Compound, System, Method, Remark, out-of-plane electric field in the film (negative when opposite to the polarization) [MV/cm]
"shorted parallel-plate capacitor made of (0001)-oriented WZ Al0.67Sc0.33N and (111)-oriented, titanium-terminated TiN electrodes", "8 cation planes thick, ordered alloy with zigzag chains of the rarer cation, rock-salt TiN strained to fit the film, abrupt single-domain model, with Ru in place of the metal of the electrode's first plane at its top interface, polarized toward the top interface", PBEsol on r2SCAN+rVV10 geometries, not checked against measurements; the electrode is strained by up to 5.6%, 5.7
"shorted Ga0.67Sc0.33N thin-film capacitor (wurtzite structure, (0001) orientation) with WN(0001) electrodes terminated by tungsten", "8 cation planes thick, ordered alloy with zigzag chains of the rarer cation, NiAs-type WN strained to fit the film, single domain", LDA on r2SCAN+rVV10 geometries, not checked against measurements; an interface reacted, -0.1